First-principles data

With BLYP, we obtain for Ti$_{2}$SnC MAX phase (P6$_{3}$/mmc) an elastic constant C33 of 223 GPa, an elastic constant C44 of 72.5 GPa and an elastic constant C66 of 75.6 GPa. Calculations on PdH (Fm-3m) with HSEsol yield an elastic constant C33 of 246 GPa, an elastic constant C44 of 73.2 GPa and an elastic constant C66 of 73.2 GPa. Calculations on cubic Laves phase NbCr$_{2}$ with r2SCAN+D4 yield an elastic constant C33 of 314 GPa, an elastic constant C44 of 74.4 GPa and an elastic constant C66 of 74.4 GPa. With r2SCAN, we obtain for B1 CeS an elastic constant C33 of 196 GPa, an elastic constant C44 of 26.8 GPa and an elastic constant C66 of 26.8 GPa. With SCAN, we obtain for PbCrO4 (P21/c) an elastic constant C33 of 74.8 GPa, an elastic constant C44 of 26.9 GPa and an elastic constant C66 of 17.3 GPa. With r2SCAN, we obtain for wolframite InTaO$_{4}$ an elastic constant C33 of 314 GPa, an elastic constant C44 of 79.5 GPa and an elastic constant C66 of 75.1 GPa. Calculations on chalcopyrite CuGaSe2 (I-42d) with LAK yield an elastic constant C33 of 91.3 GPa, an elastic constant C44 of 46.4 GPa and an elastic constant C66 of 46.2 GPa. Calculations on chalcopyrite CuInSe$_{2}$ with rVV10 yield an elastic constant C33 of 69.3 GPa, an elastic constant C44 of 28.1 GPa and an elastic constant C66 of 28.1 GPa.